Calculated properties

At the rev-vdW-DF2 level, SiHCl3* on TaSi2(10-12) (Si-terminated) with 7.9 Cl per nm² pre-adsorbed (A = 1.53 nm²) (remark: the surface itself rearranges; the layer rearranges into a lower form than its reference; may include a further rebuilding of the surface) shows a longest Cl–Si bond in the adsorbed species of 2.05 angstrom and a d(Si–H) in the adsorbate of 1.48 angstrom.
According to rev-vdW-DF2, Si2Cl6 adsorbed on Si-terminated tetragonal MoSi2(112) precovered with 3.0 (Cp) per nm² (A = 1.65 nm²) (remark: the search may have missed a lower arrangement of the layer) has a longest Cl–Si bond in the adsorbed species of 2.07 angstrom and a Si–Si bond length in the adsorbate of 2.34 angstrom.